First-principles data

Lanthanum-site yttrium next to lanthanum-site strontium in hexagonal La2O3 (space group #164) (charge 0, spin 1/2, about C1 symmetry, nucleus: O with 1 Y at 2.24 Å, 1 Sr at 2.45 Å, 2 La at 2.45 to 2.68 Å and 1 O at 2.49 Å, 2.49 Å from the atom with the most spin) was studied in HSE06 (remark: a lower, rearranged state exists), where its ¹⁷O isotropic hyperfine coupling constant equals -44.6 MHz, its electron–nuclear dipolar coupling constant T for ¹⁷O (A∥ = A_iso + 2T) equals -60.0 MHz, its nuclear quadrupole coupling constant of ¹⁷O equals -7.13 MHz, its η_Q equals 0.06, its Voronoi spin population of the atom equals 0.383 electrons and its site-projected net spin of s character (PAW sphere) equals 0.008 electrons.

Within PBEsol on HSE06 geometries, zirconium-site scandium in baddeleyite (ZrO2) (charge 0, spin 1/2, about C1 symmetry, nucleus: O with 2 Zr at 2.17 to 2.26 Å and 1 Sc at 2.20 Å, with the most spin) (remark: a lower, rearranged state exists) is found to have a ¹⁷O isotropic hyperfine coupling constant of -18.4 MHz, an electron–nuclear dipolar coupling constant T for ¹⁷O (A∥ = A_iso + 2T) of -76.1 MHz, a nuclear quadrupole coupling constant of ¹⁷O of -8.29 MHz and a Voronoi spin population of the atom of 0.527 electrons.

Within r²SCAN on HSE06 geometries, gallium-site iron next to oxygen-site carbon in β-Ga2O3 (space group #12) (charge +3, spin 2, on the Ga site with 6 O at a mean 2.00 Å and the O site with 3 Ga at a mean 1.87 Å, about Cs symmetry, nucleus: O with 3 Ga at 1.93 to 2.03 Å and 1 Fe at 1.97 Å, 1.97 Å from the atom with the most spin, mean of 2 alike) (remark: in a test radical the isotropic part was over 25% off the all-electron value) is found to have a ¹⁷O isotropic hyperfine coupling constant of -10.4 MHz and an electron–nuclear dipolar coupling constant T for ¹⁷O (A∥ = A_iso + 2T) of -1.97 MHz.

Within PBEsol on HSE06 geometries, silicon-site zirconium next to silicon-site carbon in alpha-quartz SiO2 (charge +1, spin 1/2, about C1 symmetry, nucleus: O with 1 Si at 1.68 Å, with the most spin) is found to have a ¹⁷O isotropic hyperfine coupling constant of -23.6 MHz, an electron–nuclear dipolar coupling constant T for ¹⁷O (A∥ = A_iso + 2T) of -114 MHz, a nuclear quadrupole coupling constant of ¹⁷O of -12.8 MHz and a Voronoi spin population of the atom of 0.784 electrons.

Within r²SCAN on HSE06 geometries, Be on Al's site in alpha-Al2O3 (space group R-3c) (charge 0, spin 1/2, about C1 symmetry, nucleus: O with 4 Al at 1.87 to 2.03 Å, 2.46 Å from the atom with the most spin) (remark: in a test radical the isotropic part was over 25% off the all-electron value) is found to have a ¹⁷O isotropic hyperfine coupling constant of -25.9 MHz and an electron–nuclear dipolar coupling constant T for ¹⁷O (A∥ = A_iso + 2T) of -26.0 MHz.

Cr on Ti's site in anatase TiO2 (space group I41/amd) (charge -1, spin 3/2, about D2d symmetry, nucleus: O with 2 Ti at 1.90 to 1.91 Å and 1 Cr at 1.98 Å, 1.98 Å from the atom with the most spin, mean of 2 alike) was studied in DD-PBE0 on HSE06 geometries, where its ¹⁷O isotropic hyperfine coupling constant equals 1.46 MHz, its electron–nuclear dipolar coupling constant T for ¹⁷O (A∥ = A_iso + 2T) equals 1.25 MHz, its nuclear quadrupole coupling constant of ¹⁷O equals 1.88 MHz and its Voronoi spin population of the atom equals 0.017 electrons.

Within PBEsol on HSE06 geometries, Na on Zn's site next to a vacancy of O in wurtzite ZnO (space group P63mc) (charge 0, spin 1/2, about Cs symmetry, nucleus: O with 4 Zn at 1.93 to 1.99 Å, 1.93 Å from the atom with the most spin, mean of 2 alike) (remark: this charge is never the stable one) is found to have a ¹⁷O isotropic hyperfine coupling constant of -21.0 MHz, an electron–nuclear dipolar coupling constant T for ¹⁷O (A∥ = A_iso + 2T) of -4.76 MHz, a nuclear quadrupole coupling constant of ¹⁷O of -0.73 MHz and a Voronoi spin population of the atom of 0.034 electrons.

Within HSE06, a native oxygen interstitial next to hafnium-site titanium in polar orthorhombic HfO2 (space group #29) (charge +1, spin 1/2, about C1 symmetry, nucleus: O with 1 Ti at 2.04 Å and 2 Hf at 2.04 to 2.17 Å, 2.43 Å from the atom with the most spin) (remark: this charge is never the stable one; the electron may be partly the host's own) is found to have a ¹⁷O isotropic hyperfine coupling constant of -2.73 MHz, an electron–nuclear dipolar coupling constant T for ¹⁷O (A∥ = A_iso + 2T) of -4.91 MHz, a Voronoi spin population of the atom of 0.026 electrons, a site-projected net spin of s character (PAW sphere) of 0.001 electrons and an atomic p spin population ρ_p (PAW sphere) of 0.023 electrons.

Within HSE06, germanium-site technetium in rutile GeO2 (charge +2, spin 1/2, about D2h symmetry, nucleus: O with 3 Ge at 1.89 to 1.90 Å, 3.44 Å from the atom with the most spin, mean of 4 alike) is found to have a ¹⁷O isotropic hyperfine coupling constant of -5.36 MHz, an electron–nuclear dipolar coupling constant T for ¹⁷O (A∥ = A_iso + 2T) of -1.77 MHz, a nuclear quadrupole coupling constant of ¹⁷O of 8.26 MHz, a η_Q of 0.16, a Voronoi spin population of the atom of 0.009 electrons and a site-projected net spin of s character (PAW sphere) of 0.001 electrons.

Indium-site tungsten in InGaZnO4 (space group #10) (Ga and Zn ordered in rows, charge +1, spin 1, on the In site with 6 O at a mean 2.19 Å, about C2h symmetry, nucleus: O with 1 W at 2.02 Å, 1 Zn at 2.04 Å and 2 In at 2.19 to 2.25 Å, 2.02 Å from the atom with the most spin, mean of 4 alike) was studied in r²SCAN on HSE06 geometries (remark: sensitive to the k-mesh; in a test radical the isotropic part was over 25% off the all-electron value), where its ¹⁷O isotropic hyperfine coupling constant equals -4.55 MHz and its electron–nuclear dipolar coupling constant T for ¹⁷O (A∥ = A_iso + 2T) equals -2.54 MHz.

Within DD-PBE0 on HSE06 geometries, hafnium-site titanium next to silicon-site boron in HfSiO4 (space group #141) (charge 0, spin 1/2, about Cs symmetry, nucleus: O with 1 Si at 1.62 Å, 1 Hf at 2.09 Å and 1 Ti at 2.26 Å, 2.67 Å from the atom with the most spin, mean of 2 alike) (remark: a lower, rearranged state exists) is found to have a ¹⁷O isotropic hyperfine coupling constant of -3.84 MHz, an electron–nuclear dipolar coupling constant T for ¹⁷O (A∥ = A_iso + 2T) of -2.90 MHz, a nuclear quadrupole coupling constant of ¹⁷O of 3.16 MHz and a Voronoi spin population of the atom of 0.014 electrons.

Within DD-PBE0 on HSE06 geometries, Tc on Ti's site in tetragonal SrTiO3 (space group I4/mcm) (charge +1, spin 1, about C1 symmetry, nucleus: O with 1 Tc at 1.94 Å, 1 Ti at 2.02 Å and 2 Sr at 2.69 to 2.74 Å, 1.94 Å from the atom with the most spin) (remark: some of the distortion may be the host's own) is found to have a ¹⁷O isotropic hyperfine coupling constant of -0.46 MHz, an electron–nuclear dipolar coupling constant T for ¹⁷O (A∥ = A_iso + 2T) of -5.64 MHz, a nuclear quadrupole coupling constant of ¹⁷O of -2.27 MHz and a Voronoi spin population of the atom of 0.058 electrons.

Within PBEsol on HSE06 geometries, Cd on Mg's site in MgO (space group Fm-3m) (charge +1, spin 1/2, about D2h symmetry, nucleus: O with 6 Mg at 2.09 to 2.12 Å, 2.94 Å from the atom with the most spin, mean of 4 alike) is found to have a ¹⁷O isotropic hyperfine coupling constant of -0.52 MHz, an electron–nuclear dipolar coupling constant T for ¹⁷O (A∥ = A_iso + 2T) of -2.40 MHz, a nuclear quadrupole coupling constant of ¹⁷O of 0.19 MHz and a Voronoi spin population of the atom of 0.015 electrons.

Within HSE06, P on Si's site next to a vacancy of O in ZrSiO4 (space group I41/amd) (charge 0, spin 1/2, about Cs symmetry, nucleus: O with 1 Si at 1.63 Å and 2 Zr at 2.16 to 2.19 Å, 2.16 Å from the atom with the most spin) is found to have a ¹⁷O isotropic hyperfine coupling constant of 7.96 MHz, an electron–nuclear dipolar coupling constant T for ¹⁷O (A∥ = A_iso + 2T) of -1.54 MHz, a nuclear quadrupole coupling constant of ¹⁷O of -2.98 MHz, a η_Q of 0.89, a Voronoi spin population of the atom of 0.060 electrons and a site-projected net spin of s character (PAW sphere) of -0.001 electrons.

Within PBEsol on HSE06 geometries, Zr on Y's site next to interstitial H in cubic Y2O3 (space group Ia-3) (charge -1, spin 1/2, on the Y site with 6 O at a mean 2.28 Å, about C1 symmetry, nucleus: O with 1 Zr at 2.17 Å and 3 Y at 2.25 to 2.32 Å, 2.17 Å from the atom with the most spin) is found to have a ¹⁷O isotropic hyperfine coupling constant of -6.45 MHz, an electron–nuclear dipolar coupling constant T for ¹⁷O (A∥ = A_iso + 2T) of -2.69 MHz, a nuclear quadrupole coupling constant of ¹⁷O of -0.70 MHz and a Voronoi spin population of the atom of 0.051 electrons.

Within DD-PBE0 on HSE06 geometries, tin-site tantalum next to tin-site aluminum in rutile SnO2 (space group #136) (charge +1, spin 1/2, about Cs symmetry, nucleus: O with 1 Al at 1.93 Å and 2 Sn at 2.10 Å, 2.7 Å from the atom with the most spin, mean of 2 alike) is found to have a ¹⁷O isotropic hyperfine coupling constant of -6.98 MHz, an electron–nuclear dipolar coupling constant T for ¹⁷O (A∥ = A_iso + 2T) of -7.92 MHz, a nuclear quadrupole coupling constant of ¹⁷O of 5.96 MHz and a Voronoi spin population of the atom of 0.044 electrons.

Within PBEsol on HSE06 geometries, zirconium-site lanthanum next to hafnium-site aluminum in HfZrO4 (space group #7) (polar orthorhombic phase, Hf and Zr in alternate (001) planes, charge -1, spin 1/2, about C1 symmetry, nucleus: O with 2 Zr at 2.05 to 2.16 Å and 1 Hf at 2.12 Å, 4.57 Å from the atom with the most spin) (remark: this charge is never the stable one) is found to have a ¹⁷O isotropic hyperfine coupling constant of -1.49 MHz, an electron–nuclear dipolar coupling constant T for ¹⁷O (A∥ = A_iso + 2T) of -3.96 MHz, a nuclear quadrupole coupling constant of ¹⁷O of 1.32 MHz and a Voronoi spin population of the atom of 0.024 electrons.

Within PBEsol on HSE06 geometries, indium-site iridium in c-In2O3 (charge +1, spin 1/2, on the In site with 6 O at a mean 2.18 Å, about Ci symmetry, nucleus: O with 1 Ir at 2.01 Å and 3 In at 2.21 to 2.29 Å, 2.01 Å from the atom with the most spin, mean of 2 alike) is found to have a ¹⁷O isotropic hyperfine coupling constant of -2.21 MHz, an electron–nuclear dipolar coupling constant T for ¹⁷O (A∥ = A_iso + 2T) of -7.46 MHz, a nuclear quadrupole coupling constant of ¹⁷O of -3.82 MHz and a Voronoi spin population of the atom of 0.051 electrons.